Computed values

At the SG4 level, In3GaBP2As3 (C2) (remark: doubtful: it includes the strain energy of another functional's geometry) shows a ΔEf of -0.03 eV/atom. According to HSE12, a (100)-oriented BeZn2Te3 surface (Imm2) (10.4 Å thick) has a calculated smallest direct gap of 3.162 eV. According to r2SCAN+D3(BJ)-ATM, a (110)-oriented Bi2Si2O7 surface (C2/m) (11.1 Å thick) has an ionization potential of 6.39 eV. At the vdW-DF-cx level, a (11-20)-oriented SrCoGe2 surface (R-3m) (8.0 Å thick) (remark: doubtful: it includes the strain energy of another functional's geometry) shows a surface energy of 1.19 J/m². According to DFT-PBEsol, Sc2TaNbO8 (Cm) has an electron band mass of 1.02 m_e. At the HSEsol+SOC level, a (110)-cut slab of Sc5GeS4 (roughly 12 Å in thickness, a {210} face of the cubic parent, outermost scandium substituted with yttrium) shows a WF of 2.11 eV. At the PET-OMAD-S (machine-learned potential) level, a (100)-oriented SrIr2Ge2 surface (I4/mmm) (4.2 Å thick) shows a surface energy of 1.42 J/m². At the DFT-r2SCAN level, a (10-10)-oriented FeAl6Ge2 surface (P-62m) (11.7 Å thick) shows a near-Fermi-level density of states (DOS, window half-width ≈ 0.2 eV) of 0.231 states/eV per atom. At the PBEsol+SOC level, a (101)-oriented praseodymium oxytelluride surface (I4/mmm) (3.8 Å thick) shows a surface energy of 0.77 J/m². At the MACE-MPA-0 (machine-learned potential) level, ZrSnGe2Si4O16 (Cm) shows a Hill-averaged shear modulus GH of 138.8 GPa, a Young's modulus E in the Hill approximation of 346.4 GPa, an ω_max(Γ) of the simulation cell of 866.5 cm^-1, a mixing energy relative to SnGeSi2O8 and ZrGeSi2O8 in the Pm structure of 5.944 meV per atom, a Poisson's ratio (Hill) of 0.248 and a longitudinal acoustic velocity (polycrystalline average) of 8.904 km/s. According to r2SCAN+rVV10, Se substituting for Br (6-fold site) in Hg2NBr (P63/mmc) (1 in 8) has a total spin magnetic moment of the cell of 1 μ_B and a maximum local spin moment of 0.850 μ_B. According to DFT-r2SCAN, V4GaC3 (P6_3/mmc) has an a of 2.916 angstrom and a c-axis length of 22.45 angstrom. According to DFT-PBEsol, neutral antisite Co on the vanadium sublattice in V2Co2Au (P4/mbm) (vs. pure elements, 30 atoms/cell) has an E_f of 0.90 eV. According to r2SCAN+D3(BJ)-ATM, Pt-site Ir in Ca7CuPt2O12 (C2) (site fraction 1/4) has a total spin magnetic moment of the cell of 3 μ_B and a maximum local spin moment of 0.624 μ_B. At the DFT-PBEsol level, a neutral Mn-site vacancy (next to 8 Al and 4 Mn) in ordered MnGa0.25Al0.75 (Pmmm) (vs. pure elements, 32 atoms/cell) shows an E_f of 1.27 eV. At the DFT-r2SCAN level, a neutral Ca interstitial in Ca6Mg2N (Fm-3m) (36-atom cell, from the pure elements) (remark: doubtful) shows an E_f of 2.62 eV. At the HSEsol level, Ti4CoNi3 (Amm2) shows a calculated energy band gap of 0.00 eV. According to DFT-r2SCAN, a (110)-oriented MgSc5Ni4 surface (P4/mmm) (4.5 Å thick) has a WF of 3.26 eV. At the r2SCAN+SOC level, In-site Sn (site 5 of 5) in In5Al2N3As4 (R3m) (site fraction 1/15) shows a near-Fermi-level density of states (DOS, window half-width ≈ 0.4 eV) of 0.062 states/eV per atom. At the DFT-r2SCAN level, the (100) surface of Pb2Sn2S3Te (P-1) (20.7 Å film) (remark: doubtful: the cells may differ in a second way, such as a distortion that only some of them made, so their differences needn't come from the stated change) shows an ionization potential of 4.48 eV. According to TASK, Li4IrO4 (I4/m) (remark: not the ground state) has a magnetic moment per atom of 0.33 μB/atom. According to DFT-PBEsol, neutral interstitial Se in La2AsSe (P4/mmm) (32-atom supercell) has a near-Fermi-level density of states (DOS, window half-width ≈ 0.4 eV) of 0.355 states/eV per atom. According to DFT-r2SCAN, Nb-site Mo in ZrNbAlC (P6_3mc) (site fraction 1/8) has an energy of substitution of 0.88 eV. At the DFT-PBEsol level, a (101)-cut slab of Sr2Ag (approximately 10 Å thick, with La on the outermost Sr sites) shows a WF of 2.81 eV.